Simulation summary

Task: estimate the r2SCAN+rVV10 with HSE06 band edges result for a film of Fm$\bar{3}$m Ir(100) on Fm$\bar{3}$m Ba$_{2}$MgWO$_{6}$(100) (remark: this method failed a lab check: a barrier's change between two metals on one substrate).
Answer: Schottky barrier to the conduction band 1.21 eV and Schottky barrier to the valence band 3.08 eV

Task: estimate the r2SCAN+rVV10 result for P4/nmm AgLaOS(001) on P31c Si3N4(10-10).
Answer: work of separation W$_{sep}$ 1.71 J m-2, shortest interatomic distance across the interface 2.07 Å and interfacial dipole energy -0.0564 eV

Q: What does r2SCAN+rVV10 give for a Fd$\bar{3}$m MgAl$_{2}$O$_{4}$(110)/F$\bar{4}$3m GaAs(110) stack?
A: The work of separation W$_{sep}$ is 1.12 J m-2, the shortest interatomic distance across the interface is 1.94 Å and the interfacial dipole energy is -1.21 eV.

Task: estimate the r2SCAN+rVV10 with HSE06 band edges result for P63/m Ca5P3O12F(11-20) on Fd-3m Ge(111).
Answer: VBM of the film relative to the substrate -3.95 eV and CBM of the film relative to the substrate 2.93 eV

Q: What does derived from HSE06 and from an estimate of the branch point (r2SCAN+rVV10) give for AlIn$_{2}$N$_{3}$ (Cmc2$_{1}$)?
A: The shifted branch-point energy relative to the conduction band minimum is 0.136 eV.

Task: estimate the r2SCAN+rVV10 with HSE06 band edges result for a BN/arsenene van der Waals heterostructure (remark: this method failed a lab check: barrier for holes).
Answer: VBM of the bottom layer relative to the top layer 1.09 eV

Q: What does r2SCAN+rVV10 give for a Pm$\bar{3}$m SrTiO$_{3}$(110)/P2$_{1}$2$_{1}$2$_{1}$ Ag$_{2}$GeO$_{3}$(001) stack?
A: The work of separation W$_{sep}$ is 1.34 J m-2, the shortest interatomic distance across the interface is 2.03 Å and the interfacial dipole energy is 0.242 eV.

Q: What does r2SCAN+rVV10 give for a Cmcm Y$_{3}$Ge$_{4}$(001)/C2/c Nb$_{2}$O$_{5}$(100) stack?
A: The shortest interatomic distance across the interface is 2.15 Å and the interfacial dipole energy is -2.19 eV.

Q: What does r2SCAN+rVV10 with HSE06 band edges give for the Fm$\bar{3}$m CaF$_{2}$(110)/P2$_{1}$/c LaTaO$_{4}$(100) heterojunction?
A: The VBM of the film relative to the substrate is -2.48 eV and the CBM of the film relative to the substrate is 2.02 eV.

Q: What does r2SCAN+rVV10 give for a P6$_{3}$/mmc Ti$_{3}$AlC$_{2}$(0001)/R$\bar{3}$m Bi(0001) stack?
A: The work of separation W$_{sep}$ is 2.09 J m-2, the shortest interatomic distance across the interface is 2.80 Å and the contact potential difference is 0.728 eV.

Task: estimate the r2SCAN+rVV10 result for R-3m SrCN2(01-12) on I-42d CuInS2(110).
Answer: work of separation W$_{sep}$ 0.933 J m-2, shortest interatomic distance across the interface 2.17 Å and interfacial dipole energy -2.28 eV

Q: What does r2SCAN+rVV10 give for a Fm$\bar{3}$m Ag(100)/Fm$\bar{3}$m ScN(100) stack (remark: this method failed a lab check: work of separation)?
A: The work of separation W$_{sep}$ is 1.01 J m-2.

Q: What does an optimally tuned hybrid with spin-orbit coupling give for pyrochlore-type La$_{2}$O$_{7}$Zr$_{2}$?
A: The calculated band gap is 6.19 eV.

Q: What does r2SCAN+rVV10 give for Im-3m W(110) on F-43m AlSb(110) (remark: this method failed a lab check: work of separation)?
A: The work of separation W$_{sep}$ is 2.49 J m-2.

Q: What does r2SCAN+rVV10 with HSE06 band edges give for Pd(001) bonded to rutile-structured SnO$_{2}$(110)?
A: The Schottky barrier to the conduction band is 0.188 eV.

Task: estimate the r2SCAN+rVV10 result for a R$\bar{3}$m MoB$_{2}$(10$\bar{1}$4)/Fm$\bar{3}$m TaN(100) stack.
Answer: work of separation W$_{sep}$ 3.24 J m-2, shortest interatomic distance across the interface 2.22 Å and contact potential difference 1.65 eV

Task: estimate the a dielectric-dependent hybrid + SOC result for the junction between Ba$_{0.5}$Sr$_{0.5}$Zr$_{0.5}$Sn$_{0.5}$O$_{3}$ and LaScO$_{3}$, coherently strained to (001)-oriented Ba$_{0.5}$Sr$_{0.5}$Zr$_{0.5}$Sn$_{0.5}$O$_{3}$.
Answer: VBM of the first layer relative to the second layer -0.581 eV, calculated E$_{g}$(first layer) 6.58 eV and calculated E$_{g}$(second layer) 6.06 eV

Q: What does r2SCAN+rVV10 give for R-3m Sb(0001) on F-43m BP(111)B?
A: The shortest interatomic distance across the interface is 2.69 Å and the interfacial dipole energy is -1.86 eV.

Q: What does r²SCAN give for RhW (Pmma)?
A: The rigidity modulus is 151 GPa and the Young's modulus is 390 GPa.

Task: estimate the r2SCAN+rVV10 result for a P$\bar{6}$m2 LiPd(10$\bar{1}$1)/I$\bar{4}$2d CuGaS$_{2}$(110) stack.
Answer: shortest interatomic distance across the interface 2.29 Å and interfacial dipole energy -0.797 eV

Q: What does r2SCAN+rVV10 give for a Fm$\bar{3}$m PrN(100)/Fm$\bar{3}$m LiCl(100) stack, coincidence cell 2?
A: The work of separation W$_{sep}$ is 0.379 J m-2, the shortest interatomic distance across the interface is 2.12 Å and the interfacial dipole energy is -0.310 eV.

Task: estimate the r2SCAN+rVV10 with HSE06 band edges result for a film of I4/mmm Y$_{2}$BiO$_{2}$(103) on P$\bar{4}$m2 InGaP$_{2}$(100) [zincblende (110)] (remark: this method failed a lab check: a barrier's change between two metals on one substrate).
Answer: Schottky barrier to the conduction band 1.21 eV and Schottky barrier to the valence band 0.569 eV

Task: estimate the r2SCAN+rVV10 result for a Pca2$_{1}$ HfO$_{2}$(110)/Fd$\bar{3}$m Ge(110) stack.
Answer: work of separation W$_{sep}$ 1.25 J m-2, shortest interatomic distance across the interface 1.82 Å and interfacial dipole energy -0.901 eV

Task: estimate the r2SCAN+rVV10 with HSE06 band edges result for I-43d Cu15Si4(110) on R-3c PrAlO3(10-14) (remark: this method failed a lab check: a barrier's change between two metals on one substrate; 4f levels left out).
Answer: Schottky barrier to the conduction band 1.53 eV and Schottky barrier to the valence band 3.91 eV

Q: What does r2SCAN+rVV10 give for P42/mnm MnF2(100) on P3221 SiO2(01-11)?
A: The work of separation W$_{sep}$ is 0.661 J m-2, the shortest interatomic distance across the interface is 1.62 Å and the interfacial dipole energy is 0.394 eV.

Q: What does r2SCAN+rVV10 give for an I4/mmm TiGa$_{3}$(112)/Fm$\bar{3}$m PrN(100) stack?
A: The shortest interatomic distance across the interface is 1.92 Å and the interfacial dipole energy is 1.50 eV.

Task: estimate the r2SCAN+rVV10 result for a Pm$\bar{3}$m LaCd(100)/Fm$\bar{3}$m Cu(100) stack, coincidence cell 4.
Answer: work of separation W$_{sep}$ 2.54 J m-2, shortest interatomic distance across the interface 2.69 Å and contact potential difference -1.54 eV

Task: estimate the r2SCAN+rVV10 with HSE06 band edges result for the Pbam PbZrO$_{3}$(011)/Pnma GeS(100) heterojunction.
Answer: VBM of the film relative to the substrate -1.90 eV and CBM of the film relative to the substrate -0.0527 eV

Task: estimate the HSE06 with r2SCAN's spin-orbit shift result for a BiOCl/HfS$_{2}$ van der Waals heterostructure.
Answer: calculated E$_{g}$(bottom layer) 2.01 eV and calculated E$_{g}$(top layer) 3.51 eV

Task: estimate the r2SCAN+rVV10 result for a R$\bar{3}$m SnSb$_{2}$Te$_{4}$(0001)/Pca2$_{1}$ ZrO$_{2}$(100) stack.
Answer: work of separation W$_{sep}$ 0.343 J m-2, shortest interatomic distance across the interface 3.16 Å and interfacial dipole energy -0.463 eV

Task: estimate the r2SCAN+rVV10 with HSE06 band edges result for the Fm$\bar{3}$m NaCl(100)/P$\bar{1}$ Nb$_{2}$Se$_{9}$(001) heterojunction.
Answer: VBM of the film relative to the substrate -1.83 eV and CBM of the film relative to the substrate 3.37 eV

Task: estimate the r2SCAN+rVV10 result for Pnma BaCu2S2(001) on P21 Te2O5(100).
Answer: work of separation W$_{sep}$ 1.54 J m-2, shortest interatomic distance across the interface 1.64 Å and interfacial dipole energy -4.72 eV